First-principles data

formula, symmetry, system, method, remark, result
gaseous Pb(OEt)4, -, -, PBE0-D3(BJ), -, minimum Pb-O distance from the central atom to a ligand 2.057 angstrom; longest Pb–O distance from central atom to ligand 2.070 angstrom; IAO net atomic charge on the central lead atom 1.59 e; QTAIM atomic charge q(Pb) at the central atom 2.03 e
B19 MoRh, -, -, r²SCAN, not checked against measurements; the phonons aren't converged; the lattice has imaginary phonons at 295 K in one or more functionals, "ρ₀λ product along a (constant mean free path approximation) 6.66 ×10⁻¹⁶ Ω m²; ρλ along the b axis at constant λ 5.27 ×10⁻¹⁶ Ω m²; ρ₀λ product along c (constant mean free path approximation) 7.49 ×10⁻¹⁶ Ω m²; directionally averaged resistivity–mean free path product, constant-λ approximation 6.33 ×10⁻¹⁶ Ω m²"
α-Al2O3, -, "vacancy-hydrogen pair (V_Al–H_i), charge -2, atom: O with 3 Al at 1.77 to 1.85 Å, 2.0 Å from the defect", r²SCAN, -, QTAIM atomic charge of O in the ground state -1.64 e; O Bader charge variation ΔQ with respect to the perfect lattice 0.03 e
AlH3(NMe3) adsorbed on bare RuAl(110), -, "intact molecule, surface coverage 1.00 nm^-2", r2SCAN+rVV10, "this method missed its lab check; partly dissociated, with a bond stretched by over 18%", ΔE_ads (negative means binding) -4.13 eV
clean Cu2O(111), -, "ordered monolayer of the carboxylic acid C3H6O2 (R-COOH → RCOO* + H*, R = ethyl, H* on a surface anion), surface density 3.23 molecules per nm², 1 in each cell", r2SCAN+rVV10 on rev-vdW-DF2 geometries, "not checked against measurements; a non-stoichiometric surface may be more stable; protons moved, so the layer isn't quite the equation's product; includes a rearrangement of the surface", "per-molecule reaction energy ΔEr (from the uncoated surface and gaseous reactant, ΔEr < 0 favorable) -1.78 eV"
monolayer H-terminated Si(111) (one H per top Si atom) after adsorbing 1.7 HCl molecules per nm², -, "removal of one surface atom as SiH2(g), cell area 1.15 nm²", RPBE//r2SCAN+rVV10, "not checked against measurements; a rebuilt layer, which a real surface needn't reach; an upper bound", "lowest removal energy found among the sites, with any ligands supplied by the surface 3.54 eV"
beta-Si3N4, -, "silver at the silicon position, total magnetic moment 4 μB for q = +1 and 3 μB for q = 0", DD-r2SCAN, "the spin is unsure; from an extrapolated curve; such barriers missed their lab check, and real ones can be far lower", classical hole capture barrier at charge 0 from the configuration coordinate diagram 0.02 eV
reduced-density amorphous InGaZnO4 (ρ = 5.53 g cm⁻³), -, "O atom (neighbours Ga at 1.92 Å (which has 3 O), Zn at 1.99 Å (4 O), Zn at 2.13 Å (4 O), In at 2.25 Å (4 O); 2.93 Å from the defect) at an O vacancy holding one H (charge 0; as H on metal; the missing O was bonded to 2 In and 1 Ga; nearest metals Ga at 1.7 Å, In at 2.6 Å, Ga at 2.9 Å, Zn at 3.2 Å and Ga at 3.5 Å)", r²SCAN, a learned potential made the glass; it may ionize in a larger cell; this form is never the stable one in HSE06, s-projected atomic spin population (PAW sphere) 0.011 electrons; p contribution to the atom's net spin in its projector augmented-wave (PAW) sphere 0.052 electrons
surface-hydroxylated m-HfO2(-111) (2.3 OH_t and 2.3 OH_br per nm²), -, "surface Hf atom (bonded to 6 O and H; 1.7 Å below the adsorbate-free surface's top heavy atom) beside reacted Ta(NMe2)5 (turned into C10H31N5Ta (with H from the slab, on Hf and O)), θ = 0.76 nm⁻²", r2SCAN ΔSCF on r2SCAN+rVV10 geometries, "its lab check passed, but had no case like this; its calibration, in a metal, may not carry over; other products may be lower; less sure, as electrons probably drifted into a level that the hole pulls down; less sure for a transition metal in a compound", "Hf 4f7/2 BE (vs. E_vac of the adsorbate-free surface, one-point calibration to experiment) 21.50 eV"
"O/TiN(111) (1 ML in bulk-continuation N sites, 1/3 of the O present as OH)", -, "N atom (in C6H19N2Si, which has no bond to the surface; bonded to 2 C and Si) of reacted SiMe2(NMe2)2 (turned into C6H19N2Si (with H from the slab, with no bond to the surface)), θ = 1.08 nm⁻²", RPBE ΔSCF on r2SCAN+rVV10 geometries, "not checked against measurements; an idealized termination; other products may be lower; the hole is probably overscreened in this small cell; a charge-transfer final state, so the main line may lie higher", N 1s core-level shift relative to N bonded to 2 C and Si in gas-phase SiMe2(NMe2)2 after adding the work function of the adsorbate-free surface 0.31 eV
"layered hexagonal GaN alloyed with Lu (16.7% of the cation sublattice), flat layers imposed", -, "εxx = εyy = -2% referred to the wurtzite phase's (0001) plane, one SQS realization, Ga40Lu8N48", GGA-PBEsol, not checked against measurements, a 3.203 angstrom; cell parameter c 5.582 angstrom
aqueous species B(C2H3O2)(OH)3⁻, -, "tetrahedral, singlet, ligand bound by 1 carboxyl O; ligand, in any protonation state: acetate", B3LYP-D4/C-PCM with no outer waters, -, distance from the B center to the coordinated carboxyl oxygen 1.585 angstrom; length of the shortest B–OH bond 1.443 angstrom; longest B–O(hydroxide) bond length 1.458 angstrom
0.25 ML O(hcp)/Ru(0001)-(2×2), -, "surface Ru atom (bonded to 9 Ru, and to F of the adsorbate; 1.2 Å below the adsorbate-free surface's top heavy atom; one of 2 alike) beside intact adsorbed MoF6, θ = 0.99 nm⁻²", r2SCAN ΔSCF on r2SCAN+rVV10 geometries, "its lab check passed, but had no case like this; partly dissociated, with a bond stretched by over 18%", "Ru 3d5/2 XPS peak position on a Fermi-referenced binding-energy scale calibrated with one measured line 279.71 eV; Ru 3d5/2 CLS relative to the substrate component -0.28 eV; Ru 3d5/2 XPS shift due to initial-state effects, measured from the substrate's own peak -0.21 eV; Ru 3d5/2 XPS shift due to final-state effects, measured from the substrate's own peak -0.07 eV"
rutile TaO2, P42/mnm, r2SCAN structure, LAK + Boltzmann transport with a constant mean free path, the same calculation in r2SCAN missed its lab check; the lattice has imaginary phonons at 295 K in one or more functionals; so anisotropic that a polycrystal's value can lie far from the mean, apparent charge-carrier density from the modulus of the mean Hall constant at 295 K 1.71 ×10²² cm⁻³; Hall mobility at 295 K divided by the mean free path in nm 2.86 cm2/V·s
gas-phase reaction [Y(OSiMe3)3]2 → 2 Y(OSiMe3)3, -, -, a collision-limit estimate on PBE0-D3(BJ), not checked against measurements, upper-limit estimate of log10(k∞ / s⁻¹) at T = 200 °C -8.4; upper-limit estimate of log10(k∞ / s⁻¹) at T = 300 °C -2.3; upper-limit estimate of log10(k∞ / s⁻¹) at T = 400 °C 2.0
methylated amorphous SiO2 with 2.8 Si-CH3/nm² and 1.4 OH/nm² (model of SiOCH), -, "reaction O-H* + Ru(chd)(CO)3 → O-Ru(CO)3(chd·H)* (Ru(chd)(CO)3 = tricarbonyl(1,3-cyclohexadiene)ruthenium) at a full inhibitor layer of bis(dimethylamino)dimethylsilane (bound by SiMe2(NMe2)2 + H* → SiC4H12N* + C2H7N; 0.7 per nm²), supercell area of 1.45 nm²", ωB97M-V//r2SCAN+rVV10, "not checked against measurements; from a constrained structure, not a true saddle; one patch of a glass that a learned potential made; the slab may have a lower form", "apparent barrier (transition state vs. separated reactants) 2.69 eV; Ea from the adsorbed state 3.38 eV; shift of the transition-state energy by the inhibitor, inhibited less uninhibited surface, each at its best site 2.13 eV"
bare NiAl(110), -, "reacted TiI4 (split into I3Ti (on Ni) and I (on Al and Ni)), coverage 1.08 per nm²", r2SCAN on r2SCAN+rVV10 geometries, other products may be lower, Φ (with adsorbate) 4.49 eV
180°-twisted heterobilayer of HfSe2 atop ZrSe2 with the stacking sequence AbC AcB, -, "sites labeled bottom to top, uppercase for anions and lowercase for cations, strained to the same lattice parameter", HSE06-D3(BJ) on r2SCAN+rVV10 geometries, not checked against measurements, "Δφ (electrostatic potential in vacuum, above minus below) 74.3 mV"
cubic CdSe, #216, "ISF lying in the (111) plane, repeat distance 50 Å", HSE06 on r2SCAN geometries, -, calculated energy gap Eg of the pristine crystal (no fault) 1.486 eV
gaseous W(CO)3(N2)⁺, -, "doublet, cation of: tricarbonyl(dinitrogen)tungsten", ωB97X-D3(BJ), -, largest C–W–N bond angle 175 degrees
adsorbed CH3C(CH2)OH on the Si-terminated (011) surface of MnP-type RhSi (axis convention b < a < c), -, -, optB88-vdW//rev-vdW-DF2, the same calculation in rev-vdW-DF2 missed its lab check, "binding energy to the surface (negative if bound) -1.11 eV; ΔEf (vs. CH4(g), H2O(g), H2(g)) 2.20 eV"
Ge-doped polar orthorhombic (Pca2_1) ZrO2 with Ge on 3.12% of the cation sites and uncompensated vacancies on 3.12% of the O sites, -, "σ = 0, Zr31GeO62 SQS (one configuration), monodomain, direction 1 = longest axis, direction 3 = +P defined from the fluorite structure", r²SCAN, not checked against measurements, stress-form piezoelectric constant (e33) -1.44 C m⁻²; stress-form piezoelectric constant (e31) -1.84 C m⁻²; stress-form piezoelectric constant (e32) -2.00 C m⁻²; stress-form piezoelectric constant (e15) -0.27 C m⁻²; stress-form piezoelectric constant (e24) 0.71 C m⁻²
an adlayer of CH3 on Sc/Si-terminated ScSi(010) (axes c < a < b), -, 1.16 nm² cell, optB88-vdW//rev-vdW-DF2, not checked against measurements, "ΔE_ads per adsorbate (mean, 0.9 nm^-2, negative = exothermic) -2.34 eV; ΔE_ads per adsorbate (mean, 3.4 nm^-2, negative = exothermic) -2.37 eV; ΔE_ads per adsorbate (mean, 5.2 nm^-2, negative = exothermic) -2.20 eV; ΔE_ads per adsorbate (mean, 6.9 nm^-2, negative = exothermic) -2.10 eV; ΔE_ads per adsorbate (mean, 8.6 nm^-2, negative = exothermic) -1.90 eV; ΔE_ads per adsorbate (mean, 13.8 nm^-2, negative = exothermic) -1.18 eV"
w-Zn0.67Mg0.33O with 4.17% Sc and 2.08% compensating vacancies on the cation sublattice, -, "zero external stress, random alloy modelled by one Zn29Mg16Sc2O48 SQS, no domain walls", HSE, the same calculation in r2SCAN+rVV10 missed its lab check; functionals disagree widely, "piezoelectric tensor component d33 38.1 pm/V; effective piezoelectric coefficient d33,f of a clamped film along c 20.50 pm/V"
a shorted capacitor of tetragonal (P4mm) PbTiO3 (001) between SrO-ended SrRuO3(001) electrodes, -, "17 cation planes thick, ending in TiO2, cubic perovskite SrRuO3 strained to fit the film, abrupt single-domain model, with Sn in place of all the outermost cations at its top interface, at the bottom electrode", LDA on r2SCAN+rVV10 geometries, "the same calculation in r2SCAN+rVV10 missed its lab check; sensitive to spin; a band edge is near the Fermi level in r2SCAN+rVV10, so carriers may spill into the film; carriers spilled into the film in r2SCAN+rVV10, so barriers and fields reflect a pinned band edge, not the interface; includes any change in the interface's bonding", change in electron barrier height on polarisation reversal (pointing away from the electrode minus towards it) 1.20 eV
amorphous oxide of In and Ga in the atomic ratio 1:1, -, "In atom (bonded to 6 O; 2.85 Å from the defect) at an O vacancy holding one H (charge +1; as H on metal; the missing O was bonded to 2 In and 2 Ga; nearest metals In at 2.2 Å, Ga at 2.4 Å, Ga at 2.4 Å, In at 2.8 Å and Ga at 3.4 Å)", r²SCAN, "not checked against measurements; a learned potential made the glass; without the cell's charged background, about 0.2 eV higher per unit of positive charge; with the core hole its sign may differ", "initial-state In 1s core-level shift (CLS) from the mean In binding energy in the defect-free film 0.19 eV; In 1s BE shift (initial state only, same atom, defective minus pristine) -0.07 eV"
interstitially incorporated K in amorphous TiO2, -, EF halfway between the valence and conduction band edges, PBEsol on r2SCAN geometries, not checked against measurements; a learned potential made the glass, preferred charge state 1 e
adsorbed SiH2Cl on a NiSi(111) surface terminated by nickel and silicon and already carrying 1.9 acetylacetonate ligands per square nanometer, -, "1.54 nm² cell, acac: acetylacetonate", r2SCAN+rVV10//rev-vdW-DF2, the same calculation in rev-vdW-DF2 missed its lab check on clean surfaces; the clean surface's cell may differ in width, ΔΔE_ads vs. clean surface (positive = weaker binding) 0.13 eV
the reaction SiBr3CH3* → SiBr2CH3* + Br* on Si-terminated NbSi2(10-12), -, -, RPBE//rev-vdW-DF2, "the surface itself rearranges; the reactant is unbound in this method, so this means little", activation energy from the adsorbed reactant 0.56 eV
Cl⁻ attack on a MoO2(OH)-OMoO2OH cluster representing MoO3 with Mo–O bond rupture in aqueous medium, -, "plus 3 explicit H2O, etchant conc. 1 M, route beginning with attachment of the incoming group to the metal", PBE0-D3(BJ)/SMD//B3LYP-D4, "this method missed its lab check; the change with temperature is unreliable; the metal has fewer neighbors than in many solids, so may react far more easily than its film; the metal may hold too few waters; ωB97M-V's barriers on metals are below measured ones; forms with a further bridge, which can be much lower, were left out", "log₁₀(k_TST/s⁻¹) per bond (80 °C, [etchant] = 1 M) 7.0"
gaseous 4-NCC6H4NH2, -, name: 4-aminobenzonitrile, CCSD(T)//ωB97X-D3(BJ), not checked against measurements; more diffuse functions might bind the anion more; the ion is at best metastable, vertical detachment energy (VDE) of the anion 0.05 eV
a-InGaZnO (In:Ga:Zn = 1:1:2), -, "In atom (with a share of the trapped electrons; neighbours O at 2.07, 2.27, 2.28 and 2.32 Å; nearest metal Zn at 2.56 Å; 1.97 Å from the defect) at an O vacancy holding one H (charge -1; as H on metal; the missing O was bonded to 1 In and 2 Zn; nearest metals Zn at 1.6 Å, Zn at 1.9 Å, In at 2.0 Å, Zn at 3.0 Å and Zn at 3.1 Å)", LAK on r2SCAN geometries, "such values missed their lab check, which had only other elements; a learned potential made the glass; it may ionize in a larger cell; metals trap two of the electrons, and in HSE06 such forms are almost never as stable as charge +1", ¹¹⁵In quadrupolar coupling constant C_Q -433 MHz; EFG asymmetry parameter η 0.38